formula, symmetry, system, functional, remark, result
Na2O, Fm-3m, "(111) surface, 19.2 Å film", HSE06@PBE, -, computed smallest direct gap 3.060 eV
orthorhombic TiPtGe2, #31, "(100)-oriented surface, 5.5 Å film", r2SCAN, -, work function 4.53 eV
LaYAl2O6, R32, "Pb substituting for Al, 1 in 8", MS2, doubtful: it includes the strain energy of another functional's geometry, substitution energy 9.34 eV
Sn2NBr, -, sheet, SCAN, -, electron affinity 4.81 eV
monoclinic Co2CuAl, #15, -, PBEsol, -, shortest distance between two atoms 2.443 Å
tetragonal CsLiTeO4, #82, "(100)-oriented surface, 9.1 Å film", HSE06@PBE, -, ionization energy 8.13 eV
rhombohedral GeCrTe3, #148, "nanosheet, 1 layer", rev-vdW-DF2, -, ionization energy 5.09 eV
chalcopyrite copper aluminum sulfide, #122, "(110)-oriented surface, 5.7 Å film", PBEsol, doubtful: it includes the strain energy of another functional's geometry, surface energy 0.65 J/m2
cubic GeNiSi, #216, "(110)-oriented surface, 9.9 Å film", PBEsol, doubtful: it includes the strain energy of another functional's geometry, surface energy 1.19 J/m2
Nb2WMoS8, Cm, "sheet, 2 layers", PBE+D3(BJ), -, cleavage energy 0.62 J/m2
CaZrNP, R3m, "(11-20) surface, 7.1 Å film", BLYP, -, electron affinity 2.30 eV
monoclinic niobium oxide diiodide, #5, "nanosheet, 3 layers", r²SCAN+rVV10, -, ionization energy 5.49 eV
monoclinic InGaAlP3, #8, "(010)-oriented surface, 6.0 Å film", HSE06@PBE, -, electron affinity 4.57 eV
trigonal Ge5Si, #156, "neutral Si vacancy (VSi), 24-atom cell, Ge-rich", SevenNet-0 (machine-learned potential), -, formation energy 0.99 eV
Au3In, -, "thin (100)-oriented layer, about 7 Å thick, with Cd for the outermost Au", PBEsol, doubtful, density of states within about 0.2 eV of the Fermi level 0.259 states/eV per atom
orthorhombic VW2N3, #38, "(010)-oriented surface, 5.7 Å film", PBE, -, surface energy 2.11 J/m2